## otherwise uncovered Si(001)-2×1 surface, one C atom buried just below the reacting site, reaction BH2* → BH* + H* (decomposition of an adsorbed fragment; the group's H moves to a surface Si atom that is three or more bonds from its site, and its B atom bonds to a surface Si atom that is two bonds from its site) at the two atoms of one dimer (Si-BH2 and Si-H), 2.36 nm² cell
transition-state theory on RPBE//r2SCAN+rVV10 results
remark: r2SCAN+rVV10 missed its lab check on barriers; the surface rearranged as it relaxed
log10 of the rate coefficient for crossing the barrier, in s⁻¹, at 400 °C: 6.6
log10 of the rate coefficient for crossing the barrier, in s⁻¹, at 600 °C: 8.0
log10 of the rate coefficient for crossing the barrier, in s⁻¹, at 800 °C: 8.9
log10 of the rate coefficient for crossing the barrier, in s⁻¹, at 1000 °C: 9.5

## solid Hf(C11H19O2)4 (C11H19O2 has SMILES CC(C)C(=O)C=C([O-])CC(C)(C)C), molecular crystal, space group C2/c, 2 formula units per primitive cell
r2SCAN+rVV10//rev-vdW-DF2 results
remark: the same calculation in rev-vdW-DF2 missed its lab check on differences between like compounds
sublimation energy excluding zero-point and thermal contributions: 206.3 kJ/mol
sublimation enthalpy ΔH_sub at 298 K: 204.1 kJ/mol

## F_O in a-InGaZnO4, at an O site originally bonded to Ga at 1.83 Å, Ga at 1.85 Å, Zn at 1.96 Å
r2SCAN results
remark: a learned potential made the glass; not checked against measurements; one site in one model; the ion has left its site, so it's more like an interstitial near a neutral vacancy
charge-state transition level (1-/1+) under the CBM: -0.76 eV

## amorphous oxide with a metal composition of In:Ga:Zn = 1:1:4, O atom (neighbours Ga at 1.92 Å (which has 4 O), Ga at 1.98 Å (4 O), Zn at 2.06 Å (4 O), Zn at 2.09 Å (4 O); 1.46 Å from the defect) at an O vacancy (charge +2; the missing O was bonded to 1 In, 1 Ga and 2 Zn; nearest metals Zn at 1.7 Å, Zn at 2.1 Å, Ga at 2.3 Å, In at 2.7 Å and Zn at 3.1 Å), 1 eV broadening, energy scale calibrated to ZnO's measured peak
LAK with a full core hole on r2SCAN geometries results
remark: such values missed their lab check; a learned potential made the glass
E_onset (O K-edge, σ = 0.25 Mb): 533.03 eV
centroid energy of the O K-edge absorption spectrum between 528 and 548 eV: 538.18 eV
energy of the sole O K-edge XANES peak: 534.9 eV

## gaseous Ru(CO)(PMe3), name: carbonyl(trimethylphosphine)ruthenium
B2GP-PLYP-D3(BJ)//ωB97X-D3(BJ) results
remark: not checked against measurements; a ground state's spin is unsure; spin-contaminated
EA (vertical): 0.30 eV

## the gas-phase ion-pair formation e⁻ + NEtMe → C2H5⁻ + NMe⁺ (rearranged) + e⁻, parent molecule: ethylmethylaminyl radical
CCSD(T)//ωB97X-D3(BJ) results
remark: not checked against measurements
thermodynamic threshold (T = 0 K): 10.90 eV

## the 180° domain wall on (31-40) in wurtzite BN, an IDB* with a kink every 3½ cells, whose step moves those kinks, at -2% biaxial strain across the polar axis
r2SCAN results
remark: not checked against measurements
domain wall energy per unit area: 974.7 mJ/m²
activation energy per unit area for moving the entire domain wall one step: 484.3 mJ/m²
ΔP across the domain wall: 439.2 μC/cm²

## the aqueous cleavage of the Si-N bond of Si(OH)3-N(SiH3)2 (a cluster model of silicon nitride) by OH⁻, 3 further explicit waters, etchant at 1 mol/L, an alternative to the lowest path found, associative path
ωB97M-V/SMD//B3LYP-D4 results
remark: this method missed its lab check; ωB97M-V's Si-N barriers are far below those from measured etch rates
Gibbs free energy of activation ΔG‡ at 25 °C for the greatest climb from the reactants or any previously reached minimum: 79.9 kJ/mol

## CuAl2 (I4/mcm), H trapped at a vacancy of Al, H next to 2 Al
r2SCAN results
q_Bader(H): -0.92 e
H Bader volume: 9.1 Å^3

## oxygen vacancy (V_O) close to the interface between amorphous Al2O3 and amorphous InGaZn4O7, 0.7 Å into the amorphous Al2O3 from interface 1
r2SCAN results
remark: one site in one model; shallow levels aren't counted; includes a wider rearrangement of the stack; a lower structure may be missing
q for E_VBM ≤ EF ≤ E_CBM in a-InGaZn4O7: 2 e

## Mo (Im-3m), randomly placed interstitial B atoms, 6.0 per 100 lattice sites
r2SCAN on PBEsol geometries results
g(EF), electronic density of states per atom at the Fermi level: 0.61 states/(eV atom)

## Ru (No. 194), randomly placed Si atoms on Ru sites, 3.1 per 100 lattice sites
PBEsol results
atomic RMSD from ideal lattice sites: 0.02 Å
largest principal strain against the perfect crystal at equal volume (in any cell, uncertain by up to 2 points): 0.2 %

## Ta_W defect 2.2 Å below the W(110) surface
rev-vdW-DF2 results
vertical position of Ta above the clean surface's outermost atoms: -2.17 Å
shift of Ta from its lattice site: 0.00 Å
shortest Ta–W distance: 2.72 Å
partial charge on Ta from Bader analysis: 0.70 e
maximum atomic displacement d_max in the host: 0.04 Å

## one added water molecule (whole or as two hydroxyls) in amorphous In-Ga-Zn oxide (In:Ga:Zn = 4:2:3), at a site beside a void where it rests at charge 0 as two hydroxyls, with O bonded to Zn at 2.02 Å, In at 2.18 Å, In at 2.43 Å, and O bonded to Zn at 2.01 Å, Zn at 2.07 Å, In at 2.42 Å, Fermi level at the conduction band minimum, against water vapour
DD-PBE0 results
remark: a learned potential made the glass; not checked against measurements, and a related check on crystals missed; without dispersion; one site in one model
formation energy in charge state 0: -0.55 eV

## the gas-phase dissociative ionization e⁻ + As(SiH3) → As⁺ + SiH3 + 2 e⁻
ωB97M-V//ωB97X-D3(BJ) results
remark: not checked against measurements; an atom's spin-orbit lowering may be too small
thermodynamic threshold (T = 0 K): 12.09 eV

## the reaction CNC(CH3)(O)NC* → CNC(CH3)NC* + O* on Rh(111)
r2SCAN+rVV10//rev-vdW-DF2 results
remark: the same calculation in rev-vdW-DF2 missed its lab check; the slab's lower magnetic state isn't used
barrier height from the adsorbed reactant to the transition state: 0.14 eV